First-principles data

- SrAg2Te2 (strontium silver telluride) in P-3m1, #164, (10-11) surface plane, 3.5 Å thick layer: r²SCAN surface energy σ 0.3 J m⁻²
- Ca4Mg intermetallic in P-42_1c, #114, (110) surface plane, 5.0 Å thick layer: r²SCAN surface energy σ 0.5 J m⁻²
- Sc3SiSe in P2_1/m, #11, (100) surface plane, 14.9 Å thick layer: LDA (remark: doubtful: it includes the strain energy of another functional's geometry) surface energy σ 1.0 J m⁻²
- Ta2WMoC4 in P3m1, (11-20) surface, 7.4 Å film: optB88-vdW (remark: doubtful: it includes the strain energy of another functional's geometry) surface energy σ 3.3 J m⁻²
- Pt3Cu4 intermetallic in C2/m, #12, (001) surface plane, 12.2 Å thick layer: EAM (force field) surface energy σ 2.9 J m⁻²
- Ti2Ta2Zn intermetallic in Fmmm, #69, (010) surface plane, 6.5 Å thick layer: HSE06 (remark: doubtful: it includes the strain energy of another functional's geometry) surface energy σ 2.1 J m⁻²
- WRh5 in Amm2, (010) surface, 5.4 Å film: HSE06 (remark: doubtful: it includes the strain energy of another functional's geometry) surface energy σ 2.8 J m⁻²
- La5AuSn2 intermetallic in Pbam, #55, (010) surface plane, 12.8 Å thick layer: r²SCAN+SOC (remark: doubtful: it includes the strain energy of another functional's geometry) surface energy σ 0.9 J m⁻²
- Sc2HfRu3 intermetallic in P4/mmm, #123, (101) surface plane, 6.0 Å thick layer: MACE-MPA-0 (machine-learned potential) surface energy σ 2.3 J m⁻²
- Sr6InAl intermetallic in I4/mmm, #139, (100) surface plane, 8.6 Å thick layer: GGA-PBEsol surface energy σ 0.5 J m⁻²
- Cd2Mg2Se3Te in R3m, #160, (11-20) surface plane, 8.7 Å thick layer: r²SCAN+D3(BJ)-ATM (remark: doubtful: it includes the strain energy of another functional's geometry) surface energy σ 0.5 J m⁻²
- UBN in Cmcm, #63, (100) surface plane, 7.1 Å thick layer: r²SCAN+SOC (remark: doubtful: it includes the strain energy of another functional's geometry) surface energy σ 2.6 J m⁻²
- SrLa4Se5 in I4/mmm, (110) surface, 6.0 Å film: HSE06 (remark: doubtful: it includes the strain energy of another functional's geometry) surface energy σ 0.5 J m⁻²
- NiAgSe3 (nickel silver selenide) in C2/m, #12, (010) surface plane, 5.8 Å thick layer: r²SCAN surface energy σ 0.6 J m⁻²
- CrGe2 (chromium germanide) in Pnma, #62, (001) surface plane, 4.1 Å thick layer: HSE12 (remark: doubtful: it includes the strain energy of another functional's geometry) surface energy σ 0.4 J m⁻²
- MnFe2Ge (manganese iron germanide) in Fm-3m, #225, (110) surface plane, 6.0 Å thick layer: HSE06 (remark: doubtful: it includes the strain energy of another functional's geometry) surface energy σ 0.8 J m⁻²
- Ba2MgAu intermetallic in R3m, #160, (11-20) surface plane, 19.0 Å thick layer: HSE06 (remark: doubtful: it includes the strain energy of another functional's geometry) surface energy σ 0.4 J m⁻²
- Ta2RuSi2 (tantalum ruthenium silicide) in C2/m, #12, (001) surface plane, 7.9 Å thick layer: SevenNet-l3i5 (machine-learned potential) surface energy σ 2.2 J m⁻²
- TbNiAl2 intermetallic in Cmcm, #63, (001) surface plane, 3.4 Å thick layer: HSE06 (remark: doubtful: it includes the strain energy of another functional's geometry) surface energy σ 1.7 J m⁻²
- CaHgBr2 (calcium mercury bromide) in R-3m, #166, (11-20) surface plane, 14.5 Å thick layer: HSE06 (remark: doubtful: it includes the strain energy of another functional's geometry) surface energy σ 0.3 J m⁻²
- SrCa5O6 in C2/m, (010) surface, 5.1 Å film: r²SCAN surface energy σ 1.9 J m⁻²
- La2Ir2Pt2P3 (lanthanum iridium platinum phosphide) in I-4m2, #119, (100) surface plane, 4.1 Å thick layer: HISS (remark: doubtful: it includes the strain energy of another functional's geometry) surface energy σ 1.7 J m⁻²
- Pt4Ni5 intermetallic in I4/mmm, #139, (100) surface plane, 7.8 Å thick layer: HSE06 (remark: doubtful: it includes the strain energy of another functional's geometry) surface energy σ 1.7 J m⁻²
- Cu3Nb2O8 in P-1, (001) surface, 11.5 Å film: MACE-MPA-0 (machine-learned potential) (remark: not the ground state) surface energy σ 0.7 J m⁻²
- Ni3B (nickel boride) in Cmcm, #63, (100) surface plane, 4.1 Å thick layer: HSEsol (remark: doubtful: it includes the strain energy of another functional's geometry) surface energy σ 2.9 J m⁻²
- CoNiCuAl2 intermetallic in P3m1, #156, (11-20) surface plane, 5.9 Å thick layer: r²SCAN surface energy σ 1.8 J m⁻²
- AuCu4 intermetallic in I4/mmm, #139, (110) surface plane, 7.7 Å thick layer: r²SCAN surface energy σ 1.5 J m⁻²; vs experimental value: Cu0.8Au0.2 (alloy): mean surface energy 1.16 J/m² (1123 K)
- PbMgSSe in P-6m2, #187, (11-20) surface plane, 5.9 Å thick layer: r²SCAN surface energy σ 0.6 J m⁻²
- PbAl2ZrO6 (lead aluminum zirconium oxide) in P-3m1, #164, (10-10) surface plane, 11.9 Å thick layer: MACE-MPA-0 (machine-learned potential) surface energy σ -0.5 J m⁻²
- BaCu2P4 (barium copper phosphide) in Fddd, #70, (010) surface plane, 12.6 Å thick layer: r²SCAN+SOC (remark: doubtful: it includes the strain energy of another functional's geometry) surface energy σ 0.8 J m⁻²
- Sc3NiC4 (scandium nickel carbide) in Immm, #71, (100) surface plane, 6.8 Å thick layer: HSE06 (remark: doubtful: it includes the strain energy of another functional's geometry) surface energy σ 2.1 J m⁻²
- TaPt in P4/mmm, (101) surface, 4.6 Å film: HSE12s (remark: doubtful: it includes the strain energy of another functional's geometry) surface energy σ 2.3 J m⁻²